## gaseous Ir(CO)(PH3), name: carbonyl(phosphine)iridium
PBE0-D3(BJ)//ωB97X-D3(BJ) results
remark: not checked against measurements; includes a large, rough spin-orbit shift
adiabatic ionization potential: 7.60 eV
vertical electron affinity: 0.71 eV
adiabatic electron affinity EA_ad: 1.20 eV

## α-quartz SiO2 (space group P3_221, trigonal), P_Si–O_i, charge +1, atom: Si with 4 O at 1.60 to 1.69 Å, 3.1 Å from the defect
HSE06 ΔSCF on r²SCAN geometries results
remark: such values missed their lab check; the frozen core may make Si's shifts 10 to 20% too large
Si 2p core-electron binding energy shift (ΔCEBE) relative to the pristine lattice: 1.41 eV

## CH3CH2CH3* → CH3CH2CH2* + H* on the Mo/Si-terminated (110) surface of tetragonal MoSi2
harmonic transition-state theory on r²SCAN+rVV10//rev-vdW-DF2 results
remark: the same calculation in rev-vdW-DF2 missed its lab check on barriers
lg(k_fwd/s⁻¹) at 200 °C: 1.7
lg(k_fwd/s⁻¹) at 300 °C: 3.5
lg(k_fwd/s⁻¹) at 400 °C: 4.8
log10 of the reverse rate coefficient in s⁻¹ per surface site at 300 °C, for unit coverages of the reacting species: 7.3
common logarithm of the reaction probability per molecule striking the surface from the gas at 300 °C: -7.5

## beta-Si3N4 (space group P6_3/m, hexagonal), O_N center, N site with 3 Si ligands, mean bond length 1.74 Å, net spin moment 1 μB when the charge is -2 and 0 μB when it is -3, metastable geometry at charge -2
r2SCAN results
remark: it has rearranged away from the named sites; one charge is never the lowest (negative U); this method missed its lab check
ε(2-/3-) − Ev: 3.07 eV
Ec − ε(2-/3-): 1.92 eV

## a-InGaZnO4 at a low density of 5.53 g/cm³, 11 non-hydroxyl O atoms (those within 4 Å of the defect) at interstitial H (charge +1; as a hydroxyl; nearest metals Zn at 2.6 Å, In at 2.7 Å, In at 2.8 Å, Ga at 3.2 Å and Ga at 3.2 Å)
r2SCAN results
remark: not checked against measurements; a learned potential made the glass; includes a lasting rearrangement of the glass; without the cell's charged background, about 0.2 eV higher per unit of positive charge
average defect-induced change in the initial-state O 1s binding energy of the same atoms: 0.14 eV

## a-GaZnO (Ga:Zn = 2:1), Ga atom (bonded to 5 O; 3.84 Å from the defect) at an O vacancy holding two H (charge +2; as one H on metal and a hydroxyl; the missing O was bonded to 3 Ga; nearest metals Ga at 1.6 Å, Ga at 2.0 Å, Ga at 2.3 Å, Zn at 3.1 Å and Ga at 3.2 Å)
r2SCAN results
remark: not checked against measurements; a learned potential made the glass; without the cell's charged background, about 0.2 eV higher per unit of positive charge; with the core hole its sign may differ
initial-state Ga 1s core-level shift (CLS) from the mean Ga binding energy in the defect-free film: 0.37 eV
initial-state gallium 1s core-electron binding energy minus that of the same atom without the defect: 0.43 eV

## amorphous indium gallium zinc oxide with an atomic ratio of In:Ga:Zn = 3:1:2, O atom (bonded to 2 In, 1 Ga and 1 Zn; 3.88 Å from the defect) at an O vacancy holding one H (charge +1; as H on metal; the missing O was bonded to 4 In; nearest metals In at 2.0 Å, In at 2.3 Å, In at 2.4 Å, In at 2.4 Å and In at 3.4 Å)
LAK on r²SCAN geometries results
remark: such values missed their lab check; a learned potential made the glass; the structure isn't a minimum in HSE06; includes a lasting rearrangement of the glass
electric quadrupole coupling constant C_Q of the O-17 nucleus: 3.44 MHz

## NbN (space group Fm-3m), in shear on (001) along [110], other stresses relaxed
r2SCAN results
remark: in r2SCAN the structure is unstable, or nearly so, even before it's strained
shear-induced dilatation at 17.5% shear strain: 0.1 %
shear-induced dilatation at 21% shear strain: 0.1 %
shear-induced dilatation at 24.5% shear strain: 0.1 %
shear-induced dilatation at 28% shear strain: 0.1 %
shear-induced dilatation at 31.5% shear strain: 0.1 %
shear-induced dilatation at 35% shear strain: 0.3 %